{"compound": "diamond-cubic Ge", "expt.": "bulk modulus 75.2 GPa (diamond, 300 K)", "method": "Tersoff (force field)", "bulk modulus [GPa]": 76}
{"compound": "RbGeCl3", "space_group": "Cmcm, no. 63", "method": "PET-MAD-S 1.6 (machine-learned potential)", "bulk modulus [GPa]": 25}
{"compound": "Ag2UF6", "space_group": "P-62m, no. 189", "method": "PBEsol+U", "bulk modulus [GPa]": 75}
{"compound": "CoAgCu3", "space_group": "R3m, no. 160", "method": "MACE-MPA-0 (machine-learned potential)", "bulk modulus [GPa]": 125}
{"compound": "Hg2MgSSe2", "space_group": "P-3m1, no. 164", "method": "GGA-PBEsol", "bulk modulus [GPa]": 73}
{"compound": "VRuCoGa", "space_group": "P4mm, no. 99", "method": "r²SCAN", "bulk modulus [GPa]": 212}
{"compound": "Sr2AsBr", "space_group": "R-3m", "method": "BEEF-vdW", "bulk modulus [GPa]": 27}
{"compound": "Ni5Co2Sn", "space_group": "I4/mmm, no. 139", "method": "r²SCAN", "bulk modulus [GPa]": 197}
{"compound": "CoNi2Al8", "space_group": "P-1, no. 2", "system": "same cell size and shape as CoNi2Sn8", "method": "MACE-MPA-0 (machine-learned potential)", "bulk modulus [GPa]": 13}
{"compound": "Pb5GeSe3S3", "space_group": "P4/mmm, no. 123", "method": "GGA-PBEsol", "bulk modulus [GPa]": 57}
{"compound": "LaSc2O4", "space_group": "Cmcm, no. 63", "method": "GGA-PBEsol", "bulk modulus [GPa]": 170}
{"compound": "NbAg2", "space_group": "Immm, no. 71", "system": "same cell size and shape as NbPd2", "method": "PET-OMat-S (machine-learned potential)", "bulk modulus [GPa]": 215}
{"compound": "Ag2MgSnS4", "space_group": "I-42m, no. 121", "method": "PET-OMat-S (machine-learned potential)", "bulk modulus [GPa]": 51}
{"compound": "Hf2Pt3Ni3", "space_group": "Pmmm, no. 47", "method": "MACE-MPA-0 (machine-learned potential)", "bulk modulus [GPa]": 219}
{"compound": "ZrNbCoSi2", "space_group": "I-4m2, no. 119", "method": "SevenNet-l3i5 (machine-learned potential)", "bulk modulus [GPa]": 161}
{"compound": "Mg3Zn3Se4Te2", "space_group": "P3m1, no. 156", "system": "same cell size and shape as Mg3Cd3Se4Te2", "method": "PET-OMAD-S+D3(BJ) (machine-learned potential)", "bulk modulus [GPa]": 32}